First-principles data

compound, space group, case, functional, remark, result
In3Zr, "I4/mmm, tetragonal", -, r²SCAN, -, volume per atom 22.4 Å3/atom
HfNi2Ti2, "C2/m, monoclinic", "(001) face, spin-unpolarized", r²SCAN, -, surface energy σ 1.93 J/m²
HgMg24O32Zn7, "P4/mmm, tetragonal", -, r²SCAN, -, crystallographic density Dx 4.75 g/cc
Bi2Se2S, Pnma, -, r2SCAN+rVV10, -, formation energy -0.44 eV/atom
NaPb2BiSe4, C2/m, -, r2SCAN+rVV10, -, crystallographic density Dx 7.19 g/cc; energy relative to the most stable decomposition products 8 meV atom⁻¹; E_coh per atom 3.34 eV/atom
YMnGe, Pnma, -, r²SCAN, -, largest atomic magnetic moment 3.84 μB; μ_0M_s 0.00 T; magnitude of the spin polarization at the Fermi level 0.00 %; FM stabilisation energy against the most favourable competing order -75 meV per magnetic atom
GaPtSn, "F-43m, cubic", H(i), r²SCAN, -, binding energy Eb of one inserted H atom -0.77 eV; ΔV_rel(H_i) 6.8 Å3; net spin moment change of the simulation cell after inserting one hydrogen atom 0.00 μB
C3Ta2W, "Immm, orthorhombic", (130) face, r²SCAN, -, surface energy σ 1.46 J/m²
Ir3NiSi4, "P21/m, monoclinic", -, r²SCAN, -, magnetization M 0.00 Bohr magnetons per atom
AgGaO4Zn2, "I-42m, tetragonal", -, HSE06, -, calculated band gap 1.63 eV
Au2CsSb2Th, "P63/mmc, hexagonal", "(0001) face, another cut of the same face", r²SCAN, -, surface energy σ 0.52 J/m²
CsS2Ti, "Immm, orthorhombic", -, r²SCAN, -, crystallographic density Dx 3.10 g/cc; E_coh per atom 4.43 eV/atom
NiMoO4, R-3, -, r2SCAN+U+rVV10, -, crystallographic density Dx 4.58 g/cc; energy relative to the most stable decomposition products 94 meV atom⁻¹
Cu3Ge2Ni3Si, "P-62m, hexagonal", -, r²SCAN, -, crystallographic density Dx 8.43 g/cc; E_coh per atom 4.35 eV/atom; N(EF) 0.417 per eV per atom
In2SSe2, "I41/amd, tetragonal", Ag(i), r2SCAN+rVV10, may include the filling of a band, binding energy Eb of one inserted Ag atom 0.13 eV
BaBrFPbSe, "P4/nmm, tetragonal", -, optB86b-vdW, -, magnetization M 0.00 Bohr magnetons per atom
BiMn7O24Y8, "P-1, triclinic", -, r2SCAN+U, -, shear modulus of elasticity 62 GPa; elastic modulus (E) 166 GPa
BNiTa, "Cmcm, orthorhombic", "(010) face, spin-unpolarized", r²SCAN, -, work function 5.06 eV
O8S2Si, "P21/c, monoclinic", -, derived from a search for surface states (r2SCAN), -, "semi-local surface gap normalised to the bulk value, Eg,surf/Eg,bulk 87 %"
Sr10As2Se7, P21/c, "neutral Se vacancy, Se-rich", r²SCAN, -, formation enthalpy 5.02 eV
GeWO4, Cc, -, r²SCAN, -, calculated smallest direct gap 1.28 eV
Cu2InLa, "Fm-3m, cubic", face: (1 0 0), "a learned potential, on slabs that it relaxed and DFT didn't", -, "Wulff-averaged surface energy from slabs optimized by a machine learning interatomic potential without DFT relaxation 1.30 J/m²; fractional contribution of the dominant facet family to the Wulff surface area, using MLFF-relaxed rather than DFT-relaxed slabs 33 %; flatness of the Wulff construction from slabs optimized with a machine-learned interatomic potential and not with DFT 1; elongation of the Wulff construction from slabs optimized with a machine learning interatomic potential but not with DFT 1; Wulff particle sphericity Ψ (surface slabs relaxed by a machine-learning force field, not DFT) 0.98; area fraction of {100} facets in the Wulff shape (MLIP-relaxed slabs, no DFT relaxation) 18 %"
Ba3Se5V, "I4/mcm, tetragonal", -, r2SCAN+rVV10, -, formation energy -1.88 eV/atom
chalcopyrite beryllium silicon nitride, -, -, "r2SCAN, without spin-orbit coupling, over all directions", -, conduction-band effective mass 0.36 m0
Ti8Co17Al7, Fm-3m, -, r²SCAN, -, magnetization M 0.44 Bohr magnetons per atom
CdMg2Se4Zn, "I-42m, tetragonal", -, HSE06, -, calculated smallest direct gap 2.72 eV
Au2BeFHO4, "P21/m, monoclinic", -, r2SCAN+rVV10, -, crystallographic density Dx 7.41 g/cc; energy relative to the most stable decomposition products 51 meV atom⁻¹; E_coh per atom 4.06 eV/atom
Ni4YZn2, "I4/mmm, tetragonal", -, r²SCAN, -, formation energy -0.26 eV/atom
Ga5Mn2, "P4/mbm, tetragonal", (100) face, RPBE, -, E_ads(O) from RPBE -0.14 eV
ordered CoGe0.5Si0.5, "P21, monoclinic", -, "RPA on RPBE's orbitals, for r2SCAN's lowest face", -, surface energy in the random phase approximation 1.73 J/m²
Ba2SrH4(CN2), P4/mbm, -, r²SCAN, -, crystallographic density Dx 3.79 g/cc; energy relative to the most stable decomposition products 34 meV atom⁻¹; E_coh per atom 3.98 eV/atom
BaGe2O12Sr3Ti2, "Pn-3m, cubic", -, HSE06, -, formation energy -2.77 eV/atom